DFT results

formula & functional & remark & surface-diffusion hop rate per path, lowest-barrier direction, 25 °C [s⁻¹] & surface-diffusion hop rate per path, lowest-barrier direction, 100 °C [s⁻¹] & surface-diffusion hop rate per path, lowest-barrier direction, 250 °C [s⁻¹] & surface-diffusion hop rate per path, lowest-barrier direction, 400 °C [s⁻¹] \\
\hline
a single Mg adatom on bare GaAs(110) & transition-state theory on rev-vdW-DF2 with r2SCAN+rVV10's prefactor & the same calculation in r2SCAN+rVV10 missed its lab check on barriers; the prefactor is assumed, and may be tenfold off & 16 & 3200 & 1.4e+06 & 4.1e+07 \\
In adatom on Mg(0001) & transition-state theory on RPBE with r2SCAN+rVV10's prefactor & the same calculation in r2SCAN+rVV10 missed its lab check on barriers; only a scale, as the barrier is under 3 kT & 5.8e+11 & 6.1e+11 & 6.5e+11 & 6.7e+11 \\
isolated Os adatom on clean Ta-terminated θ-TaN(0001) & transition-state theory on rev-vdW-DF2 & the same calculation in r2SCAN+rVV10 missed its lab check on barriers & 4700 & 260000 & 2.5e+07 & 3.1e+08 \\
single Cr adatom on fully H-passivated 4H-SiC(0001), one H on every outermost Si atom & transition-state theory on rev-vdW-DF2 with r2SCAN+rVV10's prefactor & the same calculation in r2SCAN+rVV10 missed its lab check on barriers; only a scale, as the barrier is under 3 kT & 4e+11 & 5e+11 & 6.5e+11 & 7.6e+11 \\